DFT results

* IrMn [P4/mmm]: SevenNet-0 (machine-learned potential) (remark: not the ground state) bulk modulus B 214 GPa
* Ba3ZrHf2O9 [P4/mmm]: r²SCAN bulk modulus B 168 GPa
* Au2PtSnO4 [P-3m1]: MACE-MPA-0 (machine-learned potential) bulk modulus B 104 GPa
* PtAl2 [I4/mmm]: PET-OMat-S (machine-learned potential) bulk modulus B 144 GPa